First-principles data

DFT-PBEsol run on hcp aluminum, +3.6% shear strain between [1-100] and [0001] finished: softest optical mode frequency at q = 0 (negative if unstable) = 141.6 cm^-1
DFT (LDA) run on ordered GeSe0.5Te0.5 (R3m) finished: softest optical mode frequency at q = 0 (negative if unstable) = 62.77 cm^-1
PET-MAD-S 1.6+D3(BJ) (machine-learned potential) run on AlAsSiS (P3m1) finished: softest optical mode frequency at q = 0 (negative if unstable) = 89.57 cm^-1, orientation-averaged phonon thermal conductivity at 300 K = 33.13 W/m·K, phonon thermal conductivity perpendicular to the c-axis at 300 K = 47.53 W/m·K, c-axis component of the lattice thermal conductivity tensor at 300 K = 4.327 W/m·K, isotopically pure lattice thermal conductivity κ_pure at 300 K, averaged over x, y and z = 33.45 W/m·K
HISS run on CdHgS2 (R3m) finished: softest optical mode frequency at q = 0 (negative if unstable) = 25.88 cm^-1